First-principles data

According to HSE06+D3(BJ), P (phosphorus) (Amm2, no. 38) has a calculated smallest direct gap of 1.819 eV. In the lab, P (black phosphorus, Cmce) shows a band gap of 0.31 eV (single crystal, direct, bulk).

At the B3LYP level, Ba2Cl6Sr (P-62m, no. 189) (+4.5% shear strain between [1-100] and [0001]) shows a calculated smallest direct gap of 6.045 eV.

According to HSE06+D3, FGaS (R3m, no. 160) has a calculated smallest direct gap of 4.595 eV.

According to CAM-B3LYP, In2NaSbTe2 (I-4m2, no. 119) has a calculated smallest direct gap of 3.244 eV.